crystal; space group; case; theory; surface energy σ [J/m²]
BaMn2Si2O7(001) surface; #15; MnO termination above O; r2SCAN+U; 1.00
ZrVO4(001) surface; #13; O termination above O and ZrV; r2SCAN+U; 1.47
sulvanite-type Cu3VTe4(110) surface; -; a half layer of Cu2Te2 termination above CuVTe2; r2SCAN+rVV10; 0.74
Zn3Ta2O8(110) surface; #15; 2 O termination above Zn; r2SCAN; 0.75
Zn2AlO2N(310) surface; #36; ZnO termination above ZnAlON; r2SCAN; 1.62
Rb2Se5(100) surface; #19; a half layer of Se termination above Rb; r2SCAN+rVV10; 0.33
LaB6(111) surface; #221; 3 B termination above La; r2SCAN; 1.63
Sr3GeN3; R-3; (10-11) surface, ending in Sr over N; r2SCAN; 0.98